rev-vdW-DF2 gives the band of the Si-H stretch of SiH bonded to Ge and two Si (one mode per cell) beside the reacting site before the step SiH2Cl2(g) → SiH2Cl* + Cl* (at two bonded surface atoms (bare Si and bare Ge)) on otherwise H-covered Si(110) (1.3 nm² cell) an average length of the stretching bonds of 1.511 Å.
rev-vdW-DF2 gives the band of the Ga-O stretch of OH bonded to Ga (the higher in wavenumber of 2 such; one mode per cell) at the reacting site before the step O-H* + TiCl4 → O-TiCl3* + HCl on amorphous InGaZnO4 with 6.9 OH per nm² (1.2 nm² cell) (remark: one small patch, and a learned potential made the glass) an average length of the stretching bonds of 1.807 Å.
rev-vdW-DF2 predicts that the band of the C-H stretch of CH2 bonded to C and N (the 3rd highest in wavenumber of 3 such; 2 modes per cell) at the reacting site after the step O-H* + SiMe3(NC4H8) → O-SiMe2(NC4H8)* + CH4 on α-cristobalite SiO2(101) with a single-silanol density of 4.9 nm⁻² (simulation cell of 1.6 nm²) (remark: the product may have lower forms) has an average length of the stretching bonds of 1.110 Å.
rev-vdW-DF2 predicts that the band of the O-H stretch of OH bonded to two Al (the lower in wavenumber of 2 such; one mode per cell) at the reacting site before the step O-H* + SiPh(OMe)3 → O-SiPh(OMe)2* + MeOH on hydroxylated α-Al2O3(0001) slab bearing 15.3 bridging OH per square nanometer of surface (simulation cell of 1.4 nm²) has an average length of the stretching bonds of 0.972 Å.
DFT-PBEsol predicts that the band of the antisymmetric Mo-Cl stretch of Cl bonded to Co and Mo (one mode per cell) at the reacting site after the step MoCl5 → MoCl4* + Cl* on bare Co(0001) (0.8 nm² cell) (remark: the product may have lower forms) has an average length of the stretching bonds of 2.379 Å.
DFT-PBEsol predicts that the band of the antisymmetric C-H stretch of CH3 bonded to Si (6 modes per cell) at the reacting site after the step N-H* + SiMe3(NMe2) → N-SiMe3* + HNMe2 on (10-10) surface of β-Si3N4 bearing 4.5 NH2 and 4.5 NH per square nanometer (simulation cell of 1.3 nm²) (remark: the product may have lower forms) has an average length of the stretching bonds of 1.104 Å.
DFT-PBEsol gives the band of the S-H stretch of weakly hydrogen-bonded SH bonded to Ge (one mode per cell) at the reacting site after the step S-H* + MoO2Cl2 → S-MoO2Cl* + HCl on Ge(100)-(2×1) with coadsorbed SH and H (one pair per dimer, all SH along one edge of the dimer row) (simulation cell of 1.3 nm²) (remark: the product may have lower forms) an average length of the stretching bonds of 1.366 Å.
DFT-PBEsol predicts that the band of the Si-H stretch of SiH bonded to three Si (one mode per cell) at the reacting site after the step AsH3(g) → AsH2* + H* (at the two atoms of one dimer (bare Si and bare Si)) on clean Si0.75Ge0.25(001)-2×1 (simulation cell of 2.4 nm²) (remark: the product may have lower forms) has an average length of the stretching bonds of 1.506 Å.
r²SCAN+rVV10 gives the band of the Mo-O stretch of O bonded to C and three Mo (mixed with the skeletal bend at Mo bonded to 10 Mo and O; the lower in wavenumber of 2 such; one mode per cell) at the reacting site before the step OMe* → O* + CH3* (earlier: OMe is adsorbed alone) on pristine Mo(110) slab (simulation cell of 1.1 nm²) an average length of the stretching bonds of 2.209 Å, a bond-projected interatomic force constant in Cartesian coordinates of 4.3 eV/Å² and a fraction of the band's vibrational character from the assigned motion of 48 %.
rev-vdW-DF2 gives the band of the symmetric C-H stretch of CH2 bonded to two C (one mode per cell) at the reacting site after the step O-H* + Ru(EtCp)(dmpd) → O-Ru(EtCp)* + Hdmpd (dmpd = 2,4-dimethylpentadienyl) on hydroxylated (-111) surface of monoclinic HfO2 with 2.3 terminal OH/nm² and 2.3 bridging OH/nm² (simulation cell of 1.3 nm²) (remark: the product may have lower forms) an average length of the stretching bonds of 1.107 Å.
r²SCAN+rVV10 gives the band of the symmetric C-H stretch of CH3 bonded to N (2 modes per cell) at the reacting site after the step SiMe3(NMe2) → SiMe3* + NMe2* on pristine Cu(110) slab (simulation cell of 1.1 nm²) (remark: the product may have lower forms) an average length of the stretching bonds of 1.099 Å and a bond-projected interatomic force constant in Cartesian coordinates of 27.7 eV/Å².
r²SCAN+rVV10 predicts that the band of the Si-H stretch of SiH bonded to three Ir (one mode per cell) at the reacting site after the step SiH2Cl* → SiH2* + Cl* (earlier: SiH2Cl2 dissociates at its bond to Cl) on pristine Ir(111) slab (simulation cell of 1.0 nm²) (remark: one H had left the Si atom beforehand, which the equation doesn't show; the product may have lower forms) has an average length of the stretching bonds of 1.482 Å and a bond-projected interatomic force constant in Cartesian coordinates of 17.3 eV/Å².
rev-vdW-DF2 gives the band of the antisymmetric N-H stretch of weakly hydrogen-bonded NH2 bonded to Ga (4 modes per cell) at the reacting site before the step N-H* + HfCl4 → N-HfCl3* + HCl on (10-10) surface of GaN with one NH2 group bonded to each outermost gallium and one hydrogen atom to each outermost nitrogen (simulation cell of 1.0 nm²) an average length of the stretching bonds of 1.026 Å.
rev-vdW-DF2 predicts that the band of the Hf-O stretch of O bonded to Hf and Si (mixed with the motion of the slab's own bonds; one mode per cell) at the reacting site after the step O-H* + Hf(NMe2)4 → O-Hf(NMe2)3* + HNMe2 on Si0.5Ge0.5(100) with each dimer bearing OH at its Si end and H at its Ge end, on alternating sides from dimer to dimer along the row (simulation cell of 1.2 nm²) (remark: one random arrangement of the alloy; the product may have lower forms) has an average length of the stretching bonds of 1.993 Å.
r²SCAN+rVV10 predicts that the band of the C-O stretch of O bonded to C and W (one mode per cell) at the reacting site after the step Mo(CO)6 → Mo(CO)5* + CO* on pristine W(110) slab (simulation cell of 1.1 nm²) (remark: the product may have lower forms) has an average length of the stretching bonds of 1.305 Å and a bond-projected interatomic force constant in Cartesian coordinates of 31.7 eV/Å².
r²SCAN+rVV10 gives the band of the O-H stretch of weakly hydrogen-bonded OH bonded to three Zn (one mode per cell) at the reacting site after the step O-H* + SiMe3(NMe2) → O-SiMe3* + HNMe2 on hydroxylated (0001) face of wurtzite-phase ZnO with bridging OH at an areal density of 5.6 nm⁻² (simulation cell of 1.1 nm²) (remark: the slab has an unscreened polarization field; the product may have lower forms) an average length of the stretching bonds of 0.961 Å, a bond-projected interatomic force constant in Cartesian coordinates of 50.0 eV/Å² and a H···C hydrogen-bond length of 2.54 Å.
rev-vdW-DF2 predicts that the band of the symmetric C-H stretch of CH3 bonded to N (one mode per cell) at the reacting site after the step O-H* + Hf(NMe2)4 → O-Hf(NMe2)3* + HNMe2 on hydroxylated MgO(111), bridging OH density 13.1/nm² (simulation cell of 0.9 nm²) (remark: the product may have lower forms) has an average length of the stretching bonds of 1.113 Å.
r²SCAN+rVV10 predicts that the band of the antisymmetric Si-C stretch of CH3 bonded to Ru and Si (one mode per cell) at the reacting site after the step SiHMe3 → SiMe3* + H* on pristine Ru(0001) slab (simulation cell of 1.0 nm²) (remark: the product may have lower forms) has an average length of the stretching bonds of 1.924 Å and a bond-projected interatomic force constant in Cartesian coordinates of 9.3 eV/Å².
HSE06-D3(BJ) predicts that the band of the symmetric N-C stretch of CH3 bonded to N (the higher in wavenumber of 2 such; 3 modes per cell) at the reacting site after the step Hf(NMe2)4 → Hf(NMe2)3* + NMe2* on bare AlN(10-10) (0.9 nm² cell) (remark: the product may have lower forms) has an average length of the stretching bonds of 1.449 Å.
rev-vdW-DF2 gives the band of the S-H stretch of hydrogen-bonded SH2 bonded to Zn (one mode per cell) at the reacting site before the step S-H* + SiMe3(NMe2) → S-SiMe3* + HNMe2 on (110) face of zinc-blende ZnS covered with one H2S per outermost zinc atom, with one in three molecules dissociated into SH and H (simulation cell of 1.2 nm²) an average length of the stretching bonds of 1.391 Å.